First-principles data

KAgSeO6 in P312, at 12 GPa by PBEsol+D3(BJ) → CBM effective mass 2.22 m0
SnMgO2 in Cm by DFT-LDA → CBM effective mass 0.46 m0
ordered Ga0.25Sc0.5Al0.25N in P2/m by GGA-PBEsol (remark: doubtful) → CBM effective mass 0.40 m0
TaVO5 in Pm, at 3 GPa by r2SCAN+rVV10 (remark: doubtful) → CBM effective mass 1.46 m0
KLaTi2O6 in P4/mmm, -2.4% biaxial strain in the (001) plane, other dimensions held by AM05 (remark: doubtful) → CBM effective mass 0.57 m0
Cs2Sr2BrCl5 in I4/mmm by GGA-PBEsol → CBM effective mass 0.40 m0
Y2ZrO5 in Pnma, +3% uniaxial strain along [001] by GGA-PBEsol → CBM effective mass 0.57 m0
w-BN by DFT-LDA → CBM effective mass 0.41 m0
ScInGa2O6 in R3, -3.6% uniaxial strain along [1-100] by GGA-PBE → CBM effective mass 0.31 m0
ZrCl4 in P2/c by rev-vdW-DF2 (remark: doubtful) → CBM effective mass 3.02 m0
Ba3SrTa2O9 in P-3m1, -3% biaxial strain in the (0001) plane by DFT-LDA → CBM effective mass 0.59 m0
ZrHf3O8 in Cmmm by GGA-PBEsol → CBM effective mass 0.84 m0
AlB3N2P2 in Pmm2 by GGA-PBEsol → CBM effective mass 0.50 m0
CdZrO2Br2 in P4mm, on the lattice of PbZrO2Br2 by PBE+rVV10L → CBM effective mass 0.46 m0
PbCu2O2 in I41/amd by LDA+U → CBM effective mass 0.30 m0
HfZrGe2O8 in I-4, +3% biaxial strain in the (001) plane, other dimensions held by GGA-PBE → CBM effective mass 0.81 m0
ordered W0.5Mo0.5SSe in P-6m2 by r²SCAN → CBM effective mass 0.63 m0
AuInF4 in Cmmm by r²SCAN → CBM effective mass 0.55 m0
Ga2AlN3 in P3m1, -1.5% uniaxial strain along [11-20] by GGA-PBE → CBM effective mass 0.22 m0
Ba3ZrTi2O9 in Pmm2, at 3 GPa by GGA-PBE → CBM effective mass 0.69 m0
ordered Ge0.25Si0.75O2 in P3m1 by GGA-PBEsol → CBM effective mass 0.58 m0
CdMnSe2 in Cm, +0.8% biaxial strain in the (010) plane by DFT-LDA → CBM effective mass 0.14 m0
KCuSeO6 in P312, at 12 GPa by GGA-PBE (remark: doubtful) → CBM effective mass 2.63 m0
ordered Na0.25Li0.75H in Pmmm by mBJ → CBM effective mass 0.54 m0